DFT results

Crystal, System, Theory, Remark, Thermodynamic energy threshold E_thr at 0 K [eV]
F⁻ production by DEA to gas-phase SnF2(OH) with SnF(OH) as the neutral fragment, -, PBE0-D3(BJ)//ωB97X-D3(BJ), not checked against measurements, -0.54
Cl⁻ production by DEA to gas-phase TaCl(OH) with Ta(OH) as the neutral fragment, -, CCSD(T)//ωB97X-D3(BJ), not checked against measurements; a ground state's spin is unsure; spin-contaminated, 1.53
the gas-phase dissociative electron attachment e⁻ + SBr2 → SBr + Br⁻, -, PBE0-D3(BJ)//ωB97X-D3(BJ), not checked against measurements, -1.16
dissociative electron attachment to gas-phase BHF2 yielding BHF⁻ + F, -, r2SCAN-D4//ωB97X-D3(BJ), not checked against measurements, 7.13
gas-phase dissociative electron attachment e⁻ + AlEtCl → AlEt + Cl⁻, -, ωB97M-V//ωB97X-D3(BJ), not checked against measurements, -0.01
gas-phase dissociative ionization e⁻ + GaMe2(NSi2H6) → GaMe(NSi2H6)⁺ + CH3 + 2 e⁻, -, B2GP-PLYP-D3(BJ)//ωB97X-D3(BJ), not checked against measurements, 9.38
gas-phase dissociative electron attachment e⁻ + InCl2(NMe3) → InCl(NMe3) + Cl⁻, -, r2SCAN-D4//ωB97X-D3(BJ), not checked against measurements, -1.00
F⁻ production by DEA to gas-phase C5F12 with CF3CF2CF2CF2CF2 as the neutral fragment, parent molecule: perfluoropentane, r2SCAN-D4//ωB97X-D3(BJ), not checked against measurements, 1.85
gas-phase ion-pair formation e⁻ + CH2NMe2 → MeN=CH2⁺ + CH3⁻ + e⁻, parent molecule: dimethylaminomethyl radical, r2SCAN-D4//ωB97X-D3(BJ), not checked against measurements, 9.71
gas-phase dissociative electron attachment e⁻ + EtSH → CH3CHSH⁻ + H, parent molecule: ethanethiol, ωB97M-V//ωB97X-D3(BJ), not checked against measurements, 3.46
the gas-phase ion-pair formation e⁻ + Zr(OMe)3 → Zr(OMe)2⁺ + OCH3⁻ + e⁻, -, PBE0-D3(BJ)//ωB97X-D3(BJ), not checked against measurements, 9.34
electron-impact ion-pair formation from gas-phase RhBr4 giving RhBr3⁺ and Br⁻, -, ωB97M-V//ωB97X-D3(BJ), not checked against measurements; a ground state's spin is unsure, 7.88
gas-phase dissociative ionization e⁻ + GeMe3(NMe2) → GeMe3⁺ + NMe2 + 2 e⁻, -, PBE0-D3(BJ)//ωB97X-D3(BJ), not checked against measurements, 9.34
gas-phase ion-pair formation e⁻ + MgH(vinyl) → MgH⁺ + C2H3⁻ + e⁻, -, B2GP-PLYP-D3(BJ)//ωB97X-D3(BJ), not checked against measurements, 9.42
O⁻ production by DEA to gas-phase COBr2 with CBr2 as the neutral fragment, -, CCSD(T)//ωB97X-D3(BJ), not checked against measurements, 5.78
dissociative electron attachment to gas-phase SiH3(SH) yielding SiH2(SH)⁻ + H, -, PBE0-D3(BJ)//ωB97X-D3(BJ), not checked against measurements, 1.98